HCOOH* → COOH* + H* on Mo(321) already carrying 1.2 × 10¹⁴ C6H6/cm², periodic surface cell of 1.67 square nanometres by harmonic transition-state theory on optB88-vdW//rev-vdW-DF2 (remark: the same calculation in rev-vdW-DF2 missed its lab check on clean surfaces' barriers; any barrier to entering the layer is left out) => base-10 logarithm of the reaction probability per incident gas molecule at 300 °C, if not blocked by the layer 0.0
HCOOH* dissociation to COOH* and H* on the Ir(111) surface with 1.2 preadsorbed EtCp ligands per nm², periodic surface cell of 1.61 square nanometres by harmonic transition-state theory on optB88-vdW//rev-vdW-DF2 (remark: the same calculation in rev-vdW-DF2 missed its lab check on clean surfaces' barriers; any barrier to entering the layer is left out) => base-10 logarithm of the reaction probability per incident gas molecule at 300 °C, if not blocked by the layer -4.2